DFT results

With PBEsol, we obtain for As1 Bi1 Pd1 (space group No. 198) a mean density of states in a window of roughly ±0.4 eV centred on E_F of 0.416 states/eV per atom. With PBEsol, we obtain for Pt substituting for Pd (12-fold site) in Pd5AgSi (space group P4/mmm) (1 in 20) a mean density of states in a window of roughly ±0.4 eV centred on E_F of 0.585 states/eV per atom. With SOGGA11, we obtain for Cu3SbS4 (space group Pmn21) a mean density of states in a window of roughly ±0.4 eV centred on E_F of 0.268 states/eV per atom. With HSE06, we obtain for Hf2 N1 Ta1 Ti1 (space group No. 123) a mean density of states in a window of roughly ±0.4 eV centred on E_F of 0.478 states/eV per atom. Calculations on Ag1 Cu1 Ir1 Mg3 Y3 (space group No. 143) with rMS-RPBEl yield a mean density of states in a window of roughly ±0.4 eV centred on E_F of 0.746 states/eV per atom. Calculations on indium on the calcium site in infinite-layer CaCuO2 (1 out of 8) with PBEsol yield a mean density of states in a window of roughly ±0.4 eV centred on E_F of 0.166 states/eV per atom. Calculations on Al2 Ga1 N2 P1 (space group No. 156) with PBEsol yield a mean density of states in a window of roughly ±0.4 eV centred on E_F of 0.082 states/eV per atom. With PBEsol, we obtain for Ga substituting for Al in Sc2ZnAl2 (space group P4/mbm) (1 in 16) a mean density of states in a window of roughly ±0.4 eV centred on E_F of 0.533 states/eV per atom. With HSEsol, we obtain for Fe5 Ni6 Si1 (space group No. 12) a mean density of states in a window of roughly ±0.4 eV centred on E_F of 0.316 states/eV per atom, a spin polarization near the Fermi level of -32.27 % and a largest on-site spin moment of 3.267 Bohr magnetons. Calculations on a neutral gold vacancy (4-fold site) in Au4 Ga2 Mg2 Sr3 (space group No. 164) (33 atoms per supercell) with r2SCAN yield a mean density of states in a window of roughly ±0.4 eV centred on E_F of 0.515 states/eV per atom. With HSE06, we obtain for lead on the aluminum site (10-fold site) in Al3 Hf2 Ni1 Rh2 Ti1 (space group No. 38) (1 out of 9) a mean density of states in a window of roughly ±0.4 eV centred on E_F of 0.240 states/eV per atom. With SCAN, we obtain for arsenic on the phosphorus site (next to 3 Ir and 6 Mg) in Ir1 Mg1 P1 (space group No. 189) (doped with 5.56% arsenic) a mean density of states in a window of roughly ±0.4 eV centred on E_F of 0.214 states/eV per atom. Calculations on neutral carbon at an interstitial site in Ag7 Sn1 (space group No. 225) (32 atoms per supercell) with r2SCAN+SOC yield a mean density of states in a window of roughly ±0.4 eV centred on E_F of 0.253 states/eV per atom. Calculations on Hf15Te10Br2 (space group Cm) (far pair) with r2SCAN yield a mean density of states in a window of roughly ±0.4 eV centred on E_F of 0.486 states/eV per atom. Calculations on ruthenium on the vanadium site in Hf3 N6 Ti2 V1 (space group No. 156) (1 out of 4) with PBEsol yield a mean density of states in a window of roughly ±0.4 eV centred on E_F of 0.400 states/eV per atom, a spin polarization near the Fermi level of 4.44 %, a total spin magnetic moment of the cell of 1.595 Bohr magnetons and a largest on-site spin moment of 0.396 Bohr magnetons. Calculations on Zr substituting for Nb (4-fold site) in SrNb5O8 (space group P4/m) (1 in 10) with HSE06 yield a mean density of states in a window of roughly ±0.4 eV centred on E_F of 0.119 states/eV per atom.